Calculated properties

Calculations on a full inhibitor layer of trichloro(propyl)silane (bound by Si(nPr)Cl3 → SiC3H7Cl2* + Cl*) on bare TiN(100) (1.78 nm² cell, 1.7 molecules per nm²) with r²SCAN+rVV10 (remark: its electronic state is in doubt) yield a mean length of the Si-Ti bonds to the surface of 2.62 Å, a mean length of the Cl-Ti bonds to the surface of 2.66 Å, a mean Bader charge of a molecule's largest adsorbed fragment of -0.54 e and a change in the cell's dipole moment from the uninhibited surface (positive if its positive end points outward) of -1.52 e Å.